| Formula | Symmetry | System | Method | Closest barium–nitrogen distance, charge state -1 [Å] | Displacement of Ba from the lattice site in charge state -1 [Å] |
|---|---|---|---|---|---|
| InAl7N8 | Cm | Ba on In's site, an ordered alloy | DD-RSH-CAM | 2.37 | 0.17 |